| formula | space group | case | functional | remark | Sc-rich equilibrium activation enthalpy of diffusion via V_Sc, with its most stable site as the zero of energy [eV] | Q (V_Sc mechanism, equilibrium, Al-rich, from the most stable site) [eV] |
|---|---|---|---|---|---|---|
| Al1 Sc1 | Pm-3m | Hf impurity, rich limits from the elemental reference phases or the onset of spontaneous vacancy formation, neglecting secondary compound phases | PBEsol on r2SCAN geometries | the same calculation in r2SCAN missed its lab check; this route is in doubt | 3.59 | 2.13 |